Mg3Ir2PdIn3, (10-10) film, ≈13-Å-thick layer, indices in the ordered crystal's lattice basis
functional: DFT-LDA
DOS within ~0.2 eV of EF: 0.413 states/eV per atom

SrCa4Au2, (001) film, ≈8-Å-thick layer, indices in the ordered crystal's lattice basis
functional: MS-PBEl
DOS within ~0.2 eV of EF: 0.660 states/eV per atom

La2AuGe (space group P4/mmm, No. 123), (110) slab, slab thickness = 5.1 Å
functional: BEEF-vdW
DOS within ~0.2 eV of EF: 1.127 states/eV per atom

Ti4NbGa3 (space group I4/mmm, No. 139), (100) slab, slab thickness = 8.7 Å
functional: GGA-PBEsol
DOS within ~0.2 eV of EF: 1.039 states/eV per atom

Ni6Cu5Al (space group Immm, No. 71), (001) slab, slab thickness = 5.3 Å
functional: r²SCAN+rVV10
DOS within ~0.2 eV of EF: 1.018 states/eV per atom

SrAuIn (space group Pnma), (100) surface, 7.7 Å film
functional: HSE12s
DOS within ~0.2 eV of EF: 0.619 states/eV per atom

LaRh2P2 (space group I4/mmm, No. 139), (100) slab, slab thickness = 4.1 Å
functional: GGA-PBEsol
DOS within ~0.2 eV of EF: 0.991 states/eV per atom

MgSc3In (space group Cmcm, No. 63), (001) slab, slab thickness = 4.6 Å
functional: GGA-PBEsol
DOS within ~0.2 eV of EF: 1.564 states/eV per atom